Formula	Symmetry	Case	Method	Theoretical Eg^dir [eV]
Sr4SSe3	Pmmm, No. 47	in the Ba4SSe3 lattice	PBEsol	2.316
AgKTe	P6_3/mmc, No. 194	-	HSE06	1.418
Sn2HfSe6	C2/m, No. 12	-	r2SCAN+D3(BJ)	0.729
Al5GaN6	P3m1, No. 156	[0001] axis strained by -3%, remaining dimensions unchanged	PBEsol	3.494